Calculated properties

Calculations on the (100) surface of marcasite-type RuP2 [Pnnm] (12.8 Å film) with DFT-PBEsol yield an average nearest-neighbor distance of 2.252 Å, an extent of the slab's atomic coordinates along the surface normal of 11.80 Å and a smallest interatomic separation of 2.207 Å.